First-principles data

According to VASP (PBEsol with hybrid band edges), B-doped Si (10^20.63 cm⁻³) grown at 900 °C has a log10 hole carrier concentration (cm-3) of 20.62, a log₁₀ of the charge carried by compensating defects in e per cm³ of 15.15, a decimal logarithm of the solubility in atoms per cubic centimetre of 19.36 and a dopant supersaturation of 0.641 eV. According to VASP (PBEsol with hybrid band edges), Ge-doped AlSb (10^19.3 cm⁻³) grown at 900 °C with an anion share of 0 has a log10 hole carrier concentration (cm-3) of 19.18, a decimal logarithm of the solubility in atoms per cubic centimetre of 20.16 and a dopant supersaturation of -0.241 eV. At the VASP (PBEsol) level, Na-doped CdTe (10^18 cm⁻³) grown at 600 °C with an anion share of 0.2 shows a log10 hole carrier concentration (cm-3) of 13.29 and a dopant supersaturation of -0.336 eV. At the VASP (PBEsol) level, Be-doped GaAs (10^20.18 cm⁻³) grown at 900 °C with an anion share of 0.6 shows a log10 hole carrier concentration (cm-3) of 20.18, an acceptor level EA of 0.0202 eV and a dopant supersaturation of -0.441 eV. According to VASP (PBEsol with hybrid band edges), CuI with a CuBr content of 30% and sodium doping of 10^16 cm⁻³, for a growth temperature of 350 °C and an anion share of 0.7 has a log10 hole carrier concentration (cm-3) of 18.56, an acceptor level EA of 0.176 eV and a log₁₀ of the charge carried by compensating defects in e per cm³ of 18.65. According to VASP (PBEsol with hybrid band edges), CdTe, doped with 10^18.35 cm⁻³ As, grown at 950 °C with anion share 0.42 has a log10 hole carrier concentration (cm-3) of 17.84, an acceptor level EA of 0.0729 eV, a log₁₀ of the charge carried by compensating defects in e per cm³ of 17.79 and a dopant supersaturation of -0.145 eV. According to our DFT code (r2SCAN), Be-doped Si (10^20.62 cm⁻³) grown at 900 °C has a log10 hole carrier concentration (cm-3) of 18.52 and a dopant supersaturation of 0.713 eV. According to our DFT code (r2SCAN), GaSe, doped with 10^16.6 cm⁻³ Cd and 10^16 cm⁻³ O, grown at 900 °C with anion share 1 has a log10 hole carrier concentration (cm-3) of 16.44, a log₁₀ of the charge carried by compensating defects in e per cm³ of 14 and a dopant supersaturation of -0.406 eV. According to HSE06 defect energies in mass action, Nb-doped WS2 (10^20 cm⁻³) grown at 900 °C with an anion share of 0.7 has a log10 hole carrier concentration (cm-3) of 19.02 and a dopant supersaturation of -0.397 eV. According to VASP (PBEsol with hybrid band edges), SnS, doped with 10^18.1 cm⁻³ Na, grown at 500 °C with anion share 1 and 10^−4 bar of hydrogen, annealed at 350 °C (remark: hydrogen from H2 or its compound with the anion, whichever gives it the lower chemical potential) has a log10 hole carrier concentration (cm-3) of 19.30, a log₁₀ of the charge carried by compensating defects in e per cm³ of 12.36, a decimal logarithm of the solubility in atoms per cubic centimetre of 20.23 and a dopant supersaturation of -0.518 eV. According to our DFT code (r2SCAN), InP, doped with 10^17 cm⁻³ Mg, grown at 600 °C with anion share 0.7 has a log10 hole carrier concentration (cm-3) of 16.98 and a dopant supersaturation of -0.518 eV. At the VASP (PBEsol with hybrid band edges) level, 4H-SiC, doped with 10^19.95 cm⁻³ Al, grown at 2200 °C with anion share 1 shows a log10 hole carrier concentration (cm-3) of 17.56, an acceptor level EA of 0.354 eV, a log₁₀ of the charge carried by compensating defects in e per cm³ of 17.3 and a dopant supersaturation of -0.329 eV. According to VASP (PBEsol), Nb-doped MoSe2 (10^19.3 cm⁻³) grown at 800 °C with an anion share of 1 has a log10 hole carrier concentration (cm-3) of 18.85, an acceptor level EA of 0.0840 eV, a decimal logarithm of the solubility in atoms per cubic centimetre of 20.58 and a dopant supersaturation of -0.596 eV. At the DFT code (r2SCAN) level, MoTe2 grown in a hydrogen ambient (10^0 bar, 800 °C, anion share 0.3) with Nb at a doping level of 10^20.7 cm⁻³ and given a post-growth anneal at 425 °C shows a log10 hole carrier concentration (cm-3) of 20.70, an acceptor level EA of 0.0649 eV, a decimal logarithm of the solubility in atoms per cubic centimetre of 21.10 and a dopant supersaturation of -0.180 eV. According to HSE (25% exact exchange in Si, 33% in Ge) defect energies with mass action, silicon alloyed with 35% germanium and grown at 500 °C with 10^20 gallium atoms per cubic centimeter has a log10 hole carrier concentration (cm-3) of 20.00, a log₁₀ of the charge carried by compensating defects in e per cm³ of 12.38 and a dopant supersaturation of 0.315 eV. At the DFT code (r2SCAN) level, Cd-doped GaSb (10^20.3 cm⁻³) grown at 700 °C with an anion share of 0.8 shows a log10 hole carrier concentration (cm-3) of 20.30, a decimal logarithm of the solubility in atoms per cubic centimetre of 20.32 and a dopant supersaturation of -0.0111 eV. At the DFT code (r2SCAN) level, Mg-doped GaP (10^18.3 cm⁻³) grown at 900 °C with an anion share of 0 shows a log10 hole carrier concentration (cm-3) of 18.20, an acceptor level EA of 0.0392 eV and a dopant supersaturation of -0.0892 eV. According to HSE (33% exact exchange) defect energies in mass action, Na-doped SnSe (10^18.92 cm⁻³) grown at 350 °C with an anion share of 1 has a log10 hole carrier concentration (cm-3) of 18.93, a log₁₀ of the charge carried by compensating defects in e per cm³ of 13.68, a decimal logarithm of the solubility in atoms per cubic centimetre of 19.02 and a dopant supersaturation of -0.0258 eV. According to VASP (PBEsol with hybrid band edges), SnSe with a SnS content of 40% and sodium doping of 10^18.6 cm⁻³, for a growth temperature of 400 °C and an anion share of 0.9 has a log10 hole carrier concentration (cm-3) of 18.73, an acceptor level EA of 0.00154 eV, a decimal logarithm of the solubility in atoms per cubic centimetre of 19.83 and a dopant supersaturation of -0.330 eV. At the VASP (PBEsol) level, ZnTe, doped with 10^17 cm⁻³ Na, grown at 600 °C with anion share 0.9 shows a log10 hole carrier concentration (cm-3) of 18.27, an acceptor level EA of 0.0447 eV, a log₁₀ of the charge carried by compensating defects in e per cm³ of 14.23 and a dopant supersaturation of -0.221 eV. According to VASP (PBEsol with hybrid band edges), CuGaSe2:Zn ([Zn] = 10^18.5 cm⁻³, growth temperature 550 °C, anion share 1, Cu share 1) has a log10 hole carrier concentration (cm-3) of 17.51, an acceptor level EA of 0.0408 eV and a dopant supersaturation of -0.531 eV. At the DFT code (r2SCAN) level, 350 °C-annealed AlAs with an AlSb content of 40% and zinc doping of 10^18 cm⁻³ (growth conditions: 520 °C, anion share 0.5, 10^−3 bar hydrogen) shows a log10 hole carrier concentration (cm-3) of 17.79, an acceptor level EA of 0.0637 eV and a dopant supersaturation of -0.406 eV. According to VASP (PBEsol), Zn-doped GaSb (10^20.21 cm⁻³) grown at 650 °C with an anion share of 0.3 has a log10 hole carrier concentration (cm-3) of 20.21, an acceptor level EA of 0.0105 eV, a log₁₀ of the charge carried by compensating defects in e per cm³ of 15.78 and a dopant supersaturation of -0.277 eV. According to VASP (PBEsol with hybrid band edges), silicon alloyed with 20% germanium and grown at 600 °C with 10^18.8 gallium atoms per cubic centimeter has a log10 hole carrier concentration (cm-3) of 18.74 and a dopant supersaturation of -0.0698 eV. At the VASP (PBEsol with hybrid band edges) level, GaAs grown in a hydrogen ambient (10^−2 bar, 1000 °C, anion share 0.83) with Zn at a doping level of 10^20.7 cm⁻³ and given a post-growth anneal at 500 °C shows a log10 hole carrier concentration (cm-3) of 20.37, a decimal logarithm of the solubility in atoms per cubic centimetre of 20.49 and a dopant supersaturation of 0.0604 eV. According to VASP (PBEsol with hybrid band edges), GaP grown in a hydrogen ambient (10^−1.5 bar, 1000 °C, anion share 0) with Be at a doping level of 10^17.4 cm⁻³ and given a post-growth anneal at 375 °C has a log10 hole carrier concentration (cm-3) of 17.36, a log₁₀ of the charge carried by compensating defects in e per cm³ of 13.46, a decimal logarithm of the solubility in atoms per cubic centimetre of 19.73 and a dopant supersaturation of -0.923 eV. At the VASP (PBEsol with hybrid band edges) level, As-doped MoS2 (10^18.35 cm⁻³) grown at 675 °C with an anion share of 1 shows a log10 hole carrier concentration (cm-3) of 17.15, an acceptor level EA of 0.196 eV and a dopant supersaturation of 1.34 eV. According to VASP (PBEsol with hybrid band edges), ZnTe, doped with 10^17 cm⁻³ Sb and 10^17.5 cm⁻³ S, grown at 900 °C with anion share 0.1 has a log10 hole carrier concentration (cm-3) of 16.78, a log₁₀ of the charge carried by compensating defects in e per cm³ of 14.69 and a dopant supersaturation of -0.730 eV. At the DFT code (r2SCAN) level, WSe2, doped with 10^20.56 cm⁻³ Nb, grown at 800 °C with anion share 0.3 shows a log10 hole carrier concentration (cm-3) of 20.56, an acceptor level EA of 0.0823 eV and a dopant supersaturation of -0.170 eV. According to VASP (PBEsol), Ge, doped with 10^20.5 cm⁻³ Ga, grown at 900 °C has a log10 hole carrier concentration (cm-3) of 20.50, an acceptor level EA of 0.00790 eV and a decimal logarithm of the solubility in atoms per cubic centimetre of 20.96. According to VASP (PBEsol with hybrid band edges), 675 °C-annealed MoS2 with a WS2 content of 25% and niobium doping of 10^18.5 cm⁻³ (growth conditions: 800 °C, anion share 0, 10^−4 bar hydrogen) (remark: hydrogen from H2 or its compound with the anion, whichever gives it the lower chemical potential) has a log10 hole carrier concentration (cm-3) of 17.40, an acceptor level EA of 0.180 eV, a decimal logarithm of the solubility in atoms per cubic centimetre of 19.60 and a dopant supersaturation of -0.376 eV. According to VASP (PBEsol), SnO grown in a hydrogen ambient (10^−3 bar, 700 °C, anion share 1) with Tl at a doping level of 10^19.8 cm⁻³ (remark: hydrogen from H2 or its compound with the anion, whichever gives it the lower chemical potential) has a log10 hole carrier concentration (cm-3) of 19.87, an acceptor level EA of 0.0606 eV and a dopant supersaturation of -0.0562 eV.